DFT results

Co1 La1 O6 Po1 (P312, trigonal) | HSE (remark: without LO-TO splitting) | highest optical phonon frequency at Γ: 679 1/cm
Se2O (C2) | MACE-MPA-0+D3(BJ) (machine-learned potential) (remark: without LO-TO splitting) | highest optical phonon frequency at Γ: 455 1/cm